Calculated properties

r²SCAN+rVV10 run on Sb(0001)/B-ended aluminium diboride-structured ScB2(0001) interface finished: Wad (capped at 2γ_metal) = 0.43 J/m2